SevenNet-0+D3(BJ) (machine-learned potential) gives Cs6 F2 S1 Te1 in Fm-3m, no. 225 a bulk modulus of 18 GPa.
PET-OMat-S (machine-learned potential) predicts that FeCo4 in C2/m has a bulk modulus of 173 GPa.
PBE predicts that Cd1 Hg1 S3 Zn1 in Cm, no. 8 has a bulk modulus of 57 GPa.
PET-OMat-S (machine-learned potential) gives ordered LiTa0.5Nb0.5O3 in R3, no. 146 a bulk modulus of 115 GPa.
PET-OMAD-S (machine-learned potential) predicts that B4AlAs5 in Imm2 has a bulk modulus of 114 GPa.
SevenNet-0 (machine-learned potential) gives Pd1 Pt1 Si2 in Pmn2_1, no. 31 a bulk modulus of 153 GPa.
MACE-MPA-0 (machine-learned potential) gives Ni3AgZn4 in Cmmm a bulk modulus of 120 GPa.
PBE predicts that ordered Co2Hf0.5Zr0.5Si2 in P4/mmm, no. 123 has a bulk modulus of 188 GPa.
PET-OMat-S (machine-learned potential) gives As1 Ga1 In5 Sb5 in Cm, no. 8 a bulk modulus of 39 GPa.
RPBE gives SrCdSnH2 in P3m1 a bulk modulus of 31 GPa.
PBEsol gives ordered Hf0.75Zr0.25SiS in I4mm, no. 107 a bulk modulus of 145 GPa.
GFN1-xTB (tight binding) predicts that ordered Si0.5Ge0.125Sn0.375 in R3m, no. 160 has a bulk modulus of 64 GPa.
rigid-ion Morse (force field) predicts that ordered Mg0.5Zn0.5Si0.5Ge0.5O3 in R3, no. 146 has a bulk modulus of 193 GPa.
PET-MAD-S 1.6 (machine-learned potential) gives Ag1 Au3 Mg4 in Im-3m, no. 229 a bulk modulus of 78 GPa.
PBEsol predicts that Na3Y3Se5S in Cm has a bulk modulus of 42 GPa.
PET-OMat-S+D3(BJ) (machine-learned potential) gives Al1 Ga1 In4 S3 Se3 in Cm, no. 8 a bulk modulus of 28 GPa.
MACE-MPA-0 (machine-learned potential) gives Hf3 Mo1 N6 W2 in P3, no. 143 a bulk modulus of 251 GPa.
EAM (force field) gives L12 Ag3Au a bulk modulus of 113 GPa.
In experiments on GaP (F-43m), the bulk modulus is 89 GPa (cubic). PBEsol gives zinc-blende gallium phosphide in F-43m, no. 216 a bulk modulus of 85 GPa.
MACE-MPA-0 (machine-learned potential) predicts that Co2Ni3Cu in Cm has a bulk modulus of 183 GPa.
MACE-MPA-0 (machine-learned potential) gives Co2 Rh1 Ru1 in P4/mmm, no. 123 a bulk modulus of 232 GPa.
PET-OMat-S (machine-learned potential) predicts that Nb1 Ru9 Ta2 in Cmmm, no. 65 has a bulk modulus of 255 GPa.
MACE-MPA-0 (machine-learned potential) gives Ge2 Lu1 O7 Sc1 in C2, no. 5 a bulk modulus of 140 GPa.
MEAM (force field) gives Fe3 Mn1 in C2/m, no. 12 a bulk modulus of 159 GPa.